First-principles data

We ran PBEsol on Pt2Sc3Zn (P4/mmm, no. 123) and found that its energy of formation is -0.96 eV/atom. When AlCuInLiTe4 (I-4, no. 82) is calculated with r2SCAN+SOC, the energy of formation is -0.59 eV/atom. We ran PBEsol on CdK2Te4Th (P2/m, no. 10) and found that its energy of formation is -0.94 eV/atom. We ran r2SCAN on Cd2P3Pb2Sb (C2, no. 5) and found that its energy of formation is 0.02 eV/atom. When Ag3As (Pmmn, no. 59) is calculated with PBEsol, the energy of formation is 0.08 eV/atom. We ran HSE06 on GeInIr2 (P4/mmm, no. 123) and found that its energy of formation is -0.25 eV/atom. When Al4AsP3 (P3m1, no. 156) is calculated with LDA, the energy of formation is -0.59 eV/atom. We ran HSE06 on Ga5YZn (P4/mmm, no. 123) and found that its energy of formation is -0.27 eV/atom. We ran BEEF-vdW on AgMg3Ru2 (P4/mmm, no. 123) and found that its energy of formation is 0.02 eV/atom. When Au2Sn2Sr (I4/mmm, no. 139) is calculated with WC, the energy of formation is -0.57 eV/atom. We ran PBEsol on Li3S4Ta (P-43m, no. 215) and found that its energy of formation is -1.16 eV/atom. We ran PBEsol on As4MgPb2Zn (I-4, no. 82) and found that its energy of formation is -0.04 eV/atom. When F2N2O6Zr (P-3m1, no. 164) is calculated with rVV10, the energy of formation is -1.00 eV/atom. When CsN4RbV2 (F-43m, no. 216) is calculated with PBEsol, the energy of formation is -0.84 eV/atom. When In4PdSb (C2/m, no. 12) is calculated with r2SCAN (remark: doubtful: it includes the strain energy of another functional's geometry), the energy of formation is -0.09 eV/atom. We ran AM05 on Ta5NbSi2 (P-4m2) and found that its energy of formation is -0.35 eV/atom. When KSe (P6_3/mmc, no. 194) is calculated with optPBE-vdW, the energy of formation is -1.02 eV/atom. We ran HSE06 on Hf6Se3Te (Amm2, no. 38) (remark: doubtful: it includes the strain energy of another functional's geometry) and found that its energy of formation is -0.97 eV/atom. We ran LDA on Sc2InN3 (Pmmm) and found that its energy of formation is -1.50 eV/atom. We ran rVV10 on Be2STe (P2/m, no. 10) and found that its energy of formation is -0.60 eV/atom. When GePt3 (I4/mcm, no. 140) is calculated with vdW-DF-cx (remark: doubtful: it includes the strain energy of another functional's geometry), the energy of formation is -0.29 eV/atom. When BiInO4 (Cmmm, no. 65) is calculated with PBEsol, the energy of formation is -1.18 eV/atom. We ran PBEsol on CoNi3Pd2 (P3m1, no. 156) and found that its energy of formation is 0.08 eV/atom. We ran PBEsol on As4GaIn3 (Pmm2, no. 25) and found that its energy of formation is -0.21 eV/atom. When Au3PY (P4mm, no. 99) is calculated with PET-OMat-S (machine-learned potential), the energy of formation is -0.52 eV/atom. We ran PBEsol on MoZn4Zr (F-43m, no. 216) and found that its energy of formation is -0.21 eV/atom. We ran PBEsol on As3Ca2Cd2K (R-3m, no. 166) and found that its energy of formation is -0.67 eV/atom. When AuPdSn4 (P4/mmm, no. 123) is calculated with HSE06, the energy of formation is -0.25 eV/atom. When Ti2Zn5Ir (I4/mmm) is calculated with PET-OMAD-S (machine-learned potential), the energy of formation is -0.28 eV/atom. We ran optB88-vdW on CSi2W2Y (P4/mmm, no. 123) (remark: doubtful: it includes the strain energy of another functional's geometry) and found that its energy of formation is -0.34 eV/atom. When CHfNTi (P-6m2, no. 187) is calculated with HSE06 (remark: doubtful: it includes the strain energy of another functional's geometry), the energy of formation is -1.20 eV/atom. We ran PET-OMAD-S+D3(BJ) (machine-learned potential) on AlGaIn2Sb4 (R3m, no. 160) and found that its energy of formation is 0.00 eV/atom.